Computed values

At the r²SCAN level, interstitial argon atom at the Frank partial dislocation bounding an extrinsic stacking fault in elemental silicon (Si) in Fd-3m (Burgers vector 1/3⟨111⟩, line along ⟨110⟩, fault plane (111), core structure: 5/7 ring, with every atom fourfold, one defect per 15.4 Å of line) (remark: not checked against measurements) shows a transition level above the bulk valence band (+1/0, in the bulk) of 0.21 eV and a transition level above the bulk valence band (0/-1, in the bulk) of 0.75 eV.

At the HISS level, a beryllium–vacancy defect pair (Be_Ga–V_As) in gallium(III) arsenide (GaAs) (net spin 0 μB at charge +2 and 1 μB at charge +1) (remark: one charge is never the lowest (negative U); this method missed its lab check) shows a transition level above valence band (+2/+1) of 0.74 eV and a transition level below conduction band (+2/+1) of 0.98 eV.